Simulation summary

Br atom transfer from adsorbed TaBr₂ to the Si-terminated TaSi₂(101̄2) surface, leaving TaBr* by harmonic transition-state theory on rev-vdW-DF2 (remark: this method missed its lab check on barriers) -> log10 of the forward rate constant in s⁻¹ (200 °C) 9.8, log10 of the forward rate constant in s⁻¹ (300 °C) 10.3, log10 of the forward rate constant in s⁻¹ (400 °C) 10.6, log10 of the backward rate constant in s⁻¹ (300 °C, per site at unit coverages) 9.6
gaseous CoCl by PBE0-D3(BJ) -> Co-Cl distance (centre to ligand) 2.074 Å, intrinsic atomic orbital charge on the central Co 0.57 e, Bader charge on the central Co 0.59 e
W(110) (clean surface), reaction MoCl5 → MoCl4* + Cl* at a full inhibitor layer of HCOOH (bound by HCOOH → CHO2* + ½ H2; 7.4 per nm²), surface cell area 1.48 nm², p = 10 Pa by transition-state theory on rev-vdW-DF2//r²SCAN+rVV10 (remark: not checked against measurements; from a constrained structure, not a true saddle; the inhibitors move aside, over an unknown barrier; the product can fall back, so it assumes a further step that takes 1 s; the top may be a constrained point on the way into the layer; with estimated vibrations) -> log10 of the net rate per site in s⁻¹, ignoring competing reactions (250 °C) -5.9, log10 of the net rate per site in s⁻¹, ignoring competing reactions (400 °C) -6.6, log10 of the net rate per site in s⁻¹, ignoring competing reactions (550 °C) -7.9
a-InZnO (In:Zn = 1:1), Zn atom (bonded to 5 O; 3.81 Å from the defect) at an O vacancy holding one H (charge +1; as H on metal; the missing O was bonded to 3 In and 1 Zn; nearest metals Zn at 1.9 Å, In at 2.2 Å, In at 2.6 Å, In at 2.7 Å and Zn at 2.7 Å) by HSE06 on r²SCAN geometries (remark: such values missed their lab check; a learned potential made the glass) -> quadrupole coupling C_Q of ⁶⁷Zn 17.9 MHz
wurtzite ZnO co-doped with Na (4.17% of cation sites) and Y (4.17% of cation sites), 0 GPa, Zn₄₄Na₂Y₂O₄₈ quasirandom supercell, single configuration by DFT-HSE06 (remark: not checked against measurements) -> static permittivity perpendicular to c (at fixed strain) 8.16, static permittivity along c (at fixed strain) 9.76
non-crystalline In–Ga–Zn oxide with [In]:[Ga]:[Zn] = 10:1:1, O atom (bonded to 4 In; 3.28 Å from the defect) at an O vacancy holding one H (charge -1; as H on metal; the missing O was bonded to 3 In; nearest metals In at 2.1 Å, In at 2.2 Å, In at 2.4 Å, Ga at 2.9 Å and In at 3.5 Å) by DFT-r2SCAN (remark: such values missed their lab check; a learned potential made the glass; it may ionize in a larger cell; metals trap two of the electrons, and in HSE06 such forms are almost never as stable as charge +1; includes a lasting rearrangement of the glass) -> quadrupole coupling C_Q of ¹⁷O 3.06 MHz, field-gradient asymmetry η 0.46
amorphous Si₃N₄ (NH₂: 4.3 nm⁻², NH: 4.3 nm⁻²), C atom (bonded to 2 H and 2 C; one of 2 alike) of intact adsorbed butanal, adsorbate coverage of 0.86 per nm² by PBEsol ΔSCF on r²SCAN+rVV10 geometries (remark: its lab check passed, but had no case like this; one small patch, and a learned potential made the glass; the surface is metastable, as it has a lower form; at best metastable, as a reacted form is lower) -> core-level C 1s binding energy (from the vacuum level of the adsorbate-free surface, calibrated to one measured line) 289.55 eV
amorphous Ta2O5, reaction Ta-O + H2O → Ta-OH + H-O of one molecule with one Ta-O bond, at one 2.06 Å bond picked for a low transition state, with the attacked Ta bonded to 5 O, and the leaving O to 2 Ta at an angle of 139° to the bond by transition-state theory on r²SCAN+rVV10 (remark: not checked against measurements; a learned potential made the glass; other bonds change too; includes the molecule's move from another atom, where it may react more easily; the attacked bond doesn't fully break; no tunnelling or back reaction) -> log10 of the prefactor in s⁻¹ (including the zero-point term, 25 °C) 14.7, log10 of the prefactor in s⁻¹ (including the zero-point term, 400 °C) 13.6, log10 of the prefactor in s⁻¹ (including the zero-point term, 900 °C) 13.3
Co (single atom) / free-standing pristine 1L InSe by RPBE on r²SCAN+rVV10 geometries (remark: the same calculation in r2SCAN+rVV10 missed its lab check) -> binding energy (at its deepest site, against the free atom, positive if bound) 2.59 eV, energy relative to the free atom (at the transition state for passing through) -1.46 eV
amorphous SiO2 with 4.1 OH per nm², reaction CoCp(CO)2 → Co(C5H5)(CO)* + CO (CoCp(CO)2 = dicarbonyl(cyclopentadienyl)cobalt), 1.45 nm² cell, gas at 10 Pa by transition-state theory on HSE06-D3(BJ)//r²SCAN+rVV10 (remark: r2SCAN+rVV10 missed its lab check on sticking probabilities; one patch of a glass that a learned potential made; the slab has a lower form; with estimated vibrations) -> log10 of the net rate per site in s⁻¹, ignoring competing reactions (150 °C) -13.6, log10 of the net rate per site in s⁻¹, ignoring competing reactions (250 °C) -11.0, log10 of the net rate per site in s⁻¹, ignoring competing reactions (350 °C) -9.3, log10 of the net rate per site in s⁻¹, ignoring competing reactions (450 °C) -8.0
cubic diamond (carbon), substitutional O impurity (OC), energetically preferred configuration in each charge state by DFT-HSE06 (remark: the spin is unsure) -> transition level above the valence band top at a hydrostatic volume change of -1.5% (0/-1) 4.145 eV, transition level above the valence band top at a hydrostatic volume change of +1.5% (0/-1) 4.095 eV, transition level above the valence band top at -2% biaxial strain in the (001) plane in the most favourable orientation (0/-1) 3.913 eV, transition level above the valence band top at +2% biaxial strain in the (001) plane in the most favourable orientation (0/-1) 3.750 eV, transition level above the valence band top at -1% strain under uniaxial stress along [110] in the most favourable orientation (0/-1) 4.054 eV, transition level above the valence band top at +1% strain under uniaxial stress along [110] in the most favourable orientation (0/-1) 4.027 eV
reaction H₂O + Si(OH)₃(OB(OH)₂) → B(OH)₃ + Si(OH)₄ in aqueous solution, solutes in molecular (undissociated) form, 1 M in pure water, implicit solvation only by PBE0-D3(BJ)/SMD//B3LYP-D4 (remark: checked against only a few measurements) -> Gibbs energy of reaction at 25 °C -11.5 kJ/mol
rutile TiO2 with 2 Al for Ti and 1 O vacancy in 8 formula units, lowest arrangement found, (100) film at +1% biaxial strain, space group P1 by DD-PBE0 on r²SCAN+rVV10 geometries (remark: not checked against measurements) -> theoretical band gap 3.8 eV
the reaction HCOOH* + I* → HCOO* + HI* on Mo(321) by RPBE//rev-vdW-DF2 (remark: not checked against measurements) -> reaction energy (each species adsorbed separately) 0.98 eV
InGaZnO₄ in the amorphous state, O atom (bonded to 2 In, 1 Ga and 1 Zn; 3.80 Å from the defect) at an O vacancy holding one H (charge -1; as H on metal; the missing O was bonded to 1 In and 3 Zn; nearest metals In at 1.4 Å, Zn at 2.2 Å, Zn at 2.4 Å, Zn at 3.0 Å and In at 3.2 Å) by LAK on r²SCAN geometries (remark: such values missed their lab check; a learned potential made the glass; metals trap two of the electrons, and in HSE06 such forms are almost never as stable as charge +1; includes a lasting rearrangement of the glass) -> quadrupole coupling C_Q of ¹⁷O 2.22 MHz
cobalt–copper neutral-atom pair in isolation, lowest-energy state found, with respect to the isolated atoms by scalar-relativistic ωB97M-V (remark: not checked against measurements) -> interaction energy (0.6 Å apart) 632.4 eV, interaction energy (0.7 Å apart) 361.2 eV, interaction energy (0.8 Å apart) 218.5 eV, interaction energy (0.9 Å apart) 132.5 eV, interaction energy (1 Å apart) 80.23 eV, interaction energy (1.1 Å apart) 48.98 eV